When gaseous GaEt3 (name: triethylgallium (TEGa)) is calculated with binary-encounter-Bethe (BEB) theory on Hartree-Fock orbitals with an ωB97M-V threshold (remark: not checked against measurements), the total cross section for ionization by electron impact at 10 eV is 0.385 Å², the total cross section for ionization by electron impact at 12 eV is 1.05 Å², the total cross section for ionization by electron impact at 15 eV is 2.79 Å², the total cross section for ionization by electron impact at 20 eV is 7.35 Å², the total cross section for ionization by electron impact at 30 eV is 13.9 Å² and the total cross section for ionization by electron impact at 50 eV is 19.2 Å².
We ran transition-state theory on optB88-vdW//r²SCAN+rVV10 on the reaction MoOCl4 → MoOCl3* + Cl* on a-TiO2 (4.1 OH/nm²) (10 Pa gas pressure, 1.46 nm² cell) (remark: r2SCAN+rVV10 missed its lab check on sticking probabilities; a lower path may exist; one patch of a glass that a learned potential made) and found that its log10 of the surface reaction rate constant relative to the adsorbed state, k in s⁻¹, T = 250 °C is 7.0.
We ran r²SCAN+rVV10 on a surface Ir atom (bonded to 9 Ir, and to C of the adsorbate; 1.2 Å below the adsorbate-free surface's top heavy atom; one of 2 alike) beside reacted dicobalt hexacarbonyl tert-butylacetylene (split into C10H10Co2O4 (on Ir), CO (on Ir and O) and CO2 (with O from the slab, with no bond to the surface)) on Ir(111), with a quarter layer of O in fcc hollows (2×2) (coverage 0.98 per nm²) (remark: other products may be lower) and found that its shortest Ir–Ir bond is 2.66 Å, its longest Ir–Ir bond length is 2.77 Å and its Ir(surface)-C(adsorbate) bond distance is 2.09 Å.
We ran r²SCAN on ZB Al0.67Sc0.33N containing 16.7% gadolinium (cation basis) (fully relaxed, single Al24Sc16Gd8N48 SQS) (remark: not checked against measurements) and found that its energy referenced to the wurtzite polymorph is 143.8 meV per formula unit.